clean CoSi2(111) surface with Si–Co–Si trilayer termination, C atom (in C2H5; bonded to 2 H and C, and to Si of the surface) of reacted GaEt3 (split into C4H10Ga (on Co and Si) and C2H5 (on Si)), surface coverage 0.91 nm⁻²
functional: r2SCAN on r2SCAN+rVV10 geometries
remark: other products may be lower
ground-state q_Bader(C): -0.64 e
atoms-in-molecules (AIM) charge on C with the core vacancy present and its charge counted: -1.34 e
core-hole-induced increase in the adsorbate's Bader electron count (overestimates CT): 0.50

Mo6 cluster adsorbed on graphene, lowest-energy structure found, unreacted with the surface
functional: DFT (PBEsol)
remark: the same calculation in r2SCAN+rVV10 missed its lab check
energy gain per atom on clustering of isolated adatoms (positive if clustering is favourable): 3.82 eV
energy per metal atom referenced to the bulk phase of the metal: 2.90 eV
cohesive energy per atom of the adsorbed cluster, including its bonding to the surface, vs. free atoms (positive = bound): 4.22 eV
energy required to break up into separate 4- and 2-atom clusters on the surface: 5.14 eV
energy required to break up into separate 3- and 3-atom clusters on the surface: 5.66 eV

single Sn atom on Se-deficient freestanding monolayer GaSe, one Se atom removed from the top surface, in its most strongly bound position
functional: r2SCAN+rVV10
Hirshfeld moment on Sn: 0.00 Bohr magnetons
total magnetic moment: 0 Bohr magnetons

process BiCl(g) + e⁻ → Bi(g) + Cl⁺(g) + 2e⁻
functional: ωB97M-V//ωB97X-D3(BJ)
remark: not checked against measurements
reaction threshold energy from thermochemistry at 0 K: 16.11 eV

water-solvated Si(C3H7)(OH)2-OSiH3, starting species, no attack yet on the dash-marked bond
functional: ωB97M-V/SMD//B3LYP-D4
Wiberg index of the scissile Si–O bond to the leaving group: 0.72
IAO charge on the central Si atom: 1.85 e
IAO charge q(O) of the leaving atom: -1.02 e
HOMO energy level (E_HOMO): -10.518 eV
LUMO energy (may be a diffuse state): 0.774 eV

(001)-(2×1) surface of Si, clean away from the reaction site, reaction B(C2H5)2* → BC2H5* + H* + C2H4(g) (β-hydride elimination; the group's β H atom goes to a surface Si atom that is two bonds from its site) at the two atoms of one dimer (Si-B(C2H5)2 and Si-H), in-plane supercell area 2.36 nm²
functional: RPBE//r2SCAN+rVV10
remark: not checked against measurements
E_rxn to fully separated products: 1.99 eV

isolated neutral K–Pd atom pair, lowest-energy state found, ratio of the interatomic potential to the unscreened nuclear repulsion
functional: scalar-relativistic r2SCAN
remark: not checked against measurements
ratio of the interatomic potential to the unscreened nuclear Coulomb repulsion at 1.2 Å: 0.00445
ratio of the interatomic potential to the unscreened nuclear Coulomb repulsion at 1.3 Å: 0.00305
ratio of the interatomic potential to the unscreened nuclear Coulomb repulsion at 1.4 Å: 0.00203
ratio of the interatomic potential to the unscreened nuclear Coulomb repulsion at 1.5 Å: 0.00130
ratio of the interatomic potential to the unscreened nuclear Coulomb repulsion at 1.6 Å: 0.000794
ratio of the interatomic potential to the unscreened nuclear Coulomb repulsion at 1.8 Å: 0.000204

CO-precovered Ir(111) (7.8 CO per nm²) with adsorbed CH3CO, slab cell with a surface area of 1.03 nm²
functional: rev-vdW-DF2
remark: this method missed its lab check on clean surfaces; the layer rearranges into a higher form than its reference, and a lower one may exist
ΔE_form with CH4, H2O and H2 gases as the energy reference: 1.73 eV
ΔΔE_ads vs. clean surface (positive = weaker binding): 0.44 eV

fluorine atom bound to the bare aluminum(111) surface, coverage of 0.91 nm⁻²
functional: r2SCAN+rVV10
slab deformation energy: 0.17 eV
adsorbate-surface interaction energy relative to the deformed fragments: -5.29 eV
non-local van der Waals contribution to the adsorption energy: -0.03 eV
change in zero-point energy upon adsorption: 0.05 eV
maximum harmonic frequency of the adsorbate: 737 cm⁻¹

SrHfO3 perovskite with 2 Al on Hf sites and 1 oxygen vacancy per 8 f.u., lowest arrangement found, stress-free, space group Amm2, pseudocubic axes a ≤ b ≤ c
functional: DFT (PBEsol)
remark: not checked against measurements; includes local shifts around the defects
average polar displacement of Hf along a: 0.005 Å
average Hf polar off-centering along b: 0.005 Å
polar displacement parallel to c averaged over hafnium sites: 0.000 Å
polarization P from ionic displacements and formal charges: 0.6 μC/cm2

gaseous AcOMe⁺, doublet, cation of: methyl acetate
functional: ωB97X-D3(BJ)
highest Hirshfeld spin population on one CH3 group: 0.10
lowest Hirshfeld atomic spin density among the O atoms: 0.03
highest Hirshfeld-partitioned spin population at a single O center: 0.82
Hirshfeld spin population ρs of the C center without bonds to H: 0.04

Sn on B's site beside an adatom of H in free-standing monolayer h-BN
functional: HSE06 hybrid DFT
remark: such sites, shapes and spins missed their lab check
shortest Sn–N bond length, charge state 0: 2.09 Å
Bader charge of the Sn atom in charge state 0: 1.23 e
shortest H–N bond length, charge state 0: 1.01 Å
Bader charge of the H atom in charge state 0: 0.45 e
M_tot (spin only, q = -1): 1 Bohr magnetons
shortest Sn–N bond length, charge state -1: 2.18 Å

cubic Cu (No. 225), free-standing 1.07 nm thick (100) film, 6 monolayers, 300 K, transport along [001]
functional: r2SCAN meta-GGA
remark: not checked against measurements
ballistic-limit G/W: 14.1 G₀/nm
area-normalized ballistic conductance: 1.02 ×10¹⁵ S/m²
area-normalized ballistic conductance relative to bulk: 0.918
σ/σ_bulk (same constant τ): 0.861

bare Cu2O(111), ordered monolayer of the carboxylic acid C3H6O2 (R-COOH → RCOO* + H*, R = ethyl, H* on a surface anion), 3.23 molecules per nm², 1 per cell
functional: optB88-vdW on rev-vdW-DF2 geometries
remark: not checked against measurements; a non-stoichiometric surface may be more stable; protons moved, so the layer isn't quite the equation's product; includes a rearrangement of the surface
SAM formation energy per molecule vs the unfunctionalized surface and gas-phase precursor (negative if exothermic): -1.81 eV

amorphous In-Zn oxide (In:Zn = 2:1), Zn atom (neighbours O at 2.04, 2.10, 2.14 and 2.16 Å; H at 1.70 Å; nearest metal Zn at 2.76 Å; 1.7 Å from the defect) at an O vacancy holding one H (charge 0; as H on metal; the missing O was bonded to 2 In and 1 Zn; nearest metals In at 2.0 Å, In at 2.0 Å, Zn at 3.0 Å, Zn at 3.3 Å and In at 3.7 Å)
functional: r2SCAN meta-GGA
remark: a learned potential made the glass; it may ionize in a larger cell; this form is never the stable one in HSE06
s contribution to the local spin moment in the PAW sphere: 0.004 electrons
p-electron spin moment of the atom within its PAW sphere: 0.006 electrons
d-orbital spin population in the atom's PAW sphere: 0.002 electrons

wurtzite GaN (P63mc), interstitial Fe, charge +1, spin 3/2, about C3v symmetry, nucleus: N with 4 Ga at 1.95 to 2.00 Å, 2.47 Å from the atom with the most spin, mean of 3 alike
functional: HSE06 hybrid DFT
atomic p spin population ρp (PAW sphere): 0.016 electrons

O interstitial in amorphous In-Ga-Zn-O (In:Ga:Zn = 1:2:1), at a site where it rests at charge 0 as a peroxide ion, with O bonded to Zn at 2.04 Å, Zn at 2.04 Å, Zn at 2.05 Å, and O bonded to Ga at 2.01 Å, In at 2.20 Å, Fermi level at the conduction band minimum, against ½O2
functional: HISS
remark: a learned potential made the glass; not checked against measurements, and a related check on crystals missed; one site in one model
E_f (q = 0): 0.67 eV

AlF3 bulk (R-3c), etch reaction AlF3(s) + pyridine(g) → AlF3(py)(g) (py = pyridine)
functional: RPBE//r2SCAN+rVV10
remark: only r2SCAN+rVV10 has a lab check's verdict
energy of the overall reaction per atom removed: 0.28 eV

1T-ZrS2 monolayer, free-standing, with one top-side S point vacancy and one Ir atom, activated state for permeation through the membrane
functional: r2SCAN+rVV10
E_def(sheet): 1.52 eV

orthorhombic TiSi (No. 62), free-standing 0.48 nm diameter [001] nanowire, 6 atoms per unit cell, composition Ti3Si3, T = 300 K, transport along the wire axis
functional: r2SCAN meta-GGA
remark: not checked against measurements; partly reconstructed from the ideal cut; magnetic here, unlike the bulk, perhaps spuriously; functionals differ widely on its moments
ballistic conductance Gb with EF shifted by -0.2 eV: 0.980 G₀
ballistic conductance Gb with EF shifted by -0.1 eV: 1.00 G₀
ballistic conductance Gb with EF shifted by +0.1 eV: 1.18 G₀
ballistic conductance Gb with EF shifted by +0.2 eV: 1.74 G₀

aqueous cleavage of the Si-C bond of Si(OH)3-CH2SiH3 (a cluster model of SiC or SiCO) by two HF, 3 further explicit waters, etchant at 1 mol/L, its parts already together, a second alternative to the lowest path found, direct path with no adduct
functional: LC-ωPBE-D3(BJ)/SMD//B3LYP-D4
remark: this method missed its lab check
ΔG‡ at 25 °C (maximum rise in G from the reactants or any prior minimum): 165.3 kJ mol⁻¹

V_O defect in amorphous In-Ga-Zn oxide, In/Ga/Zn = 2/1/3, averaged over samples, Fermi level at EC, chemical potential from ½O2
functional: HSE06 hybrid DFT
remark: a learned potential made the glass; not checked against measurements
minimum formation energy among the sites for charge +2: 1.57 eV
minimum formation energy among the sites for charge 0: 2.48 eV

intact In–O bond near the amorphous Al2O3/amorphous InGaZnO4 interface, 3.3 Å into the amorphous InGaZnO4 from interface 2, total charge 0, reaction: In-O + H2 → In-H + H-O
functional: HSE06 + transition-state theory with a kT/h prefactor
remark: one path at one site in one model; may include a change elsewhere in the stack; not checked against measurements
log10(kf/s⁻¹) with zero-point energy correction at 125 °C: 0.5
log10(kf/s⁻¹) with zero-point energy correction at 400 °C: 5.8

reactant complex of the gas-phase reaction Hf(N(CH3)2)3Cp + Si(NH2)4 → Hf(NHSi(NH2)3)(N(CH3)2)3 + CpH, singlet; second reactant: a molecular model of an amino group; surface modeled: silicon nitride
functional: ωB97X-D3(BJ)
Hf-C bond length (bond that breaks during the reaction): 2.51 Å
MBO of the Hf–C bond that breaks in the reaction: 1.66
H-N bond length (bond that breaks during the reaction): 1.01 Å
MBO of the H–N bond that breaks in the reaction: 0.90
Hf-N bond distance (bond that forms during the reaction): 3.58 Å
Mayer bond order of the Hf–N bond formed in the reaction: 0.08